Simulation summary

the gas-phase dissociative electron attachment e⁻ + InMe2(CF3) → InMe2⁻ + CF3 was studied in PBE0-D3(BJ)//ωB97X-D3(BJ) (remark: not checked against measurements), where its reaction threshold energy from thermochemistry at 0 K equals 1.47 eV.

the gas-phase dissociative electron attachment e⁻ + SiF3(dmp) → SiF3 + dmp⁻ (dmp: 3-dimethylaminopropyl) was studied in B2GP-PLYP-D3(BJ)//ωB97X-D3(BJ) (remark: not checked against measurements), where its reaction threshold energy from thermochemistry at 0 K equals 4.37 eV.

Within CCSD(T)//ωB97X-D3(BJ), the formation of the TaCl₂⁺/OH⁻ ion pair in electron collisions with free TaCl₂(OH) molecules (remark: not checked against measurements; a ground state's spin is unsure) is found to have a reaction threshold energy from thermochemistry at 0 K of 11.48 eV.

the gas-phase dissociative ionization e⁻ + SiMe3(NH2) → SiMe2(NH2) + CH3⁺ + 2 e⁻ was studied in PBE0-D3(BJ)//ωB97X-D3(BJ) (remark: not checked against measurements), where its reaction threshold energy from thermochemistry at 0 K equals 13.72 eV.

the gas-phase dissociative ionization e⁻ + Sn(NHMe)(NEtMe) → Sn(NEtMe) + NHMe⁺ (rearranged) + 2 e⁻ was studied in PBE0-D3(BJ)//ωB97X-D3(BJ) (remark: not checked against measurements), where its reaction threshold energy from thermochemistry at 0 K equals 8.87 eV.

the gas-phase ion-pair formation e⁻ + SbMe2(iPr) → SbMe2⁻ + iPr⁺ + e⁻ was studied in PBE0-D3(BJ)//ωB97X-D3(BJ) (remark: not checked against measurements), where its reaction threshold energy from thermochemistry at 0 K equals 8.74 eV.

the gas-phase electron-impact dissociative ionization SnO + e⁻ → O⁺ + Sn + 2e⁻ was studied in PBE0-D3(BJ)//ωB97X-D3(BJ) (remark: not checked against measurements; an atom's spin-orbit lowering may be too small), where its reaction threshold energy from thermochemistry at 0 K equals 18.97 eV.

Within B2GP-PLYP-D3(BJ)//ωB97X-D3(BJ), the TaF + Cl⁺ + 2e⁻ channel in the electron ionization of gas-phase TaFCl (remark: not checked against measurements; a ground state's spin is unsure; spin-contaminated) is found to have a reaction threshold energy from thermochemistry at 0 K of 17.94 eV.

ReO(NH₂)⁺ formation from gas-phase ReO₂(NH₂) (e⁻ + ReO₂(NH₂) → ReO(NH₂)⁺ + O + 2e⁻) was studied in r²SCAN-D4//ωB97X-D3(BJ) (remark: not checked against measurements), where its reaction threshold energy from thermochemistry at 0 K equals 15.26 eV.

the gas-phase dissociative ionization e⁻ + BH(NMe2)2 → B(NMe2)2⁺ + H + 2 e⁻ was studied in r²SCAN-D4//ωB97X-D3(BJ) (remark: not checked against measurements), where its reaction threshold energy from thermochemistry at 0 K equals 9.36 eV.

Within r²SCAN-D4//ωB97X-D3(BJ), the gas-phase dissociative electron attachment e⁻ + SnH2F → SnH2⁻ + F (remark: not checked against measurements) is found to have a reaction threshold energy from thermochemistry at 0 K of 2.72 eV.

the GeO + I⁺ + 2e⁻ channel in the electron ionization of gas-phase GeOI was studied in CCSD(T)//ωB97X-D3(BJ) (remark: not checked against measurements), where its reaction threshold energy from thermochemistry at 0 K equals 10.45 eV.

the gas-phase dissociative ionization e⁻ + TaCl5(NMe3) → TaCl5⁺ + NMe3 + 2 e⁻ was studied in PBE0-D3(BJ)//ωB97X-D3(BJ) (remark: not checked against measurements), where its reaction threshold energy from thermochemistry at 0 K equals 11.14 eV.

Within ωB97M-V//ωB97X-D3(BJ), the gas-phase ion-pair formation e⁻ + Fe(CO)3(SMe2) → Fe(CO)2(SMe2)⁻ + CO⁺ + e⁻ (remark: not checked against measurements; a ground state's spin is unsure; spin-contaminated) is found to have a reaction threshold energy from thermochemistry at 0 K of 15.02 eV.

the gas-phase dissociative electron attachment e⁻ + InCl(OH)2 → In(OH)2⁻ + Cl was studied in PBE0-D3(BJ)//ωB97X-D3(BJ) (remark: not checked against measurements), where its reaction threshold energy from thermochemistry at 0 K equals 1.42 eV.

Within CCSD(T)//ωB97X-D3(BJ), the gas-phase dissociative ionization e⁻ + PhCOOH → Ph + HOCO⁺ + 2 e⁻ (parent molecule: benzoic acid) is found to have a reaction threshold energy from thermochemistry at 0 K of 12.65 eV.

the gas-phase dissociative ionization e⁻ + AlH3(NCMe) → AlH2(NCMe) + H⁺ + 2 e⁻ (NCMe: acetonitrile) was studied in PBE0-D3(BJ)//ωB97X-D3(BJ) (remark: not checked against measurements), where its reaction threshold energy from thermochemistry at 0 K equals 16.80 eV.

the gas-phase dissociative electron attachment e⁻ + MgEtCl → MgCl⁻ + C2H5 was studied in ωB97M-V//ωB97X-D3(BJ) (remark: not checked against measurements), where its reaction threshold energy from thermochemistry at 0 K equals 0.87 eV.

Within ωB97M-V//ωB97X-D3(BJ), the gas-phase dissociative ionization e⁻ + RuCpEt(CO) → RuEt(CO) + Cp⁺ + 2 e⁻ (remark: not checked against measurements) is found to have a reaction threshold energy from thermochemistry at 0 K of 12.42 eV.

the gas-phase DEA reaction MoO₂H₂ + e⁻ → Mo(O)H₂⁻ + O was studied in PBE0-D3(BJ)//ωB97X-D3(BJ) (remark: not checked against measurements; a ground state's spin is unsure), where its reaction threshold energy from thermochemistry at 0 K equals 5.04 eV.

the gas-phase ion-pair formation e⁻ + SnCl2(NEt2) → SnCl2⁻ + NEt2⁺ (rearranged) + e⁻ was studied in PBE0-D3(BJ)//ωB97X-D3(BJ) (remark: not checked against measurements), where its reaction threshold energy from thermochemistry at 0 K equals 4.62 eV.

the gas-phase dissociative ionization e⁻ + nBu → nPr⁺ (rearranged) + CH2 + 2 e⁻ (parent molecule: butyl radical) was studied in B2GP-PLYP-D3(BJ)//ωB97X-D3(BJ) (remark: not checked against measurements), where its reaction threshold energy from thermochemistry at 0 K equals 11.31 eV.

Within CCSD(T)//ωB97X-D3(BJ), the gas-phase dissociative ionization e⁻ + GeCl(NMe2) → Ge(NMe2)⁺ + Cl + 2 e⁻ (remark: not checked against measurements) is found to have a reaction threshold energy from thermochemistry at 0 K of 10.60 eV.

the gas-phase dissociative electron attachment e⁻ + MoCl5(SMe) → MoCl4(SMe) + Cl⁻ was studied in B2GP-PLYP-D3(BJ)//ωB97X-D3(BJ) (remark: not checked against measurements), where its reaction threshold energy from thermochemistry at 0 K equals -2.46 eV.

the GeI₂ + F⁺ + 2e⁻ channel in the electron ionization of gas-phase GeFI₂ was studied in r²SCAN-D4//ωB97X-D3(BJ) (remark: not checked against measurements), where its reaction threshold energy from thermochemistry at 0 K equals 21.12 eV.

the gas-phase ion-pair formation e⁻ + B(NHMe)3 → B(NHMe)2⁺ + NHMe⁻ + e⁻ was studied in B2GP-PLYP-D3(BJ)//ωB97X-D3(BJ) (remark: not checked against measurements), where its reaction threshold energy from thermochemistry at 0 K equals 9.95 eV.

the reaction BH₂(CF₃)(g) + e⁻ → BH₂⁻(g) + CF₃(g) was studied in B2GP-PLYP-D3(BJ)//ωB97X-D3(BJ) (remark: not checked against measurements; a ground state's spin is unsure), where its reaction threshold energy from thermochemistry at 0 K equals 4.16 eV.

the gas-phase DEA reaction SiH₂F + e⁻ → SiHF⁻ + H was studied in B2GP-PLYP-D3(BJ)//ωB97X-D3(BJ) (remark: not checked against measurements), where its reaction threshold energy from thermochemistry at 0 K equals 1.80 eV.

the gas-phase ion-pair formation e⁻ + AlMe(NHtBu) → Al(NHtBu)⁺ + CH3⁻ + e⁻ was studied in ωB97M-V//ωB97X-D3(BJ) (remark: not checked against measurements), where its reaction threshold energy from thermochemistry at 0 K equals 9.35 eV.

the gas-phase dissociative ionization e⁻ + Au(PMe3) → Au⁺ + PMe3 + 2 e⁻ was studied in B2GP-PLYP-D3(BJ)//ωB97X-D3(BJ) (remark: not checked against measurements), where its reaction threshold energy from thermochemistry at 0 K equals 10.71 eV.

the SnCl₂(NCO) + Cl⁺ + 2e⁻ channel in the electron ionization of gas-phase SnCl₃(NCO) was studied in B2GP-PLYP-D3(BJ)//ωB97X-D3(BJ) (remark: not checked against measurements), where its reaction threshold energy from thermochemistry at 0 K equals 16.42 eV.

Within CCSD(T)//ωB97X-D3(BJ), the gas-phase ion-pair formation e⁻ + AcOMe → CH3OCO⁺ + CH3⁻ + e⁻ (parent molecule: methyl acetate) (remark: not checked against measurements) is found to have a reaction threshold energy from thermochemistry at 0 K of 11.32 eV.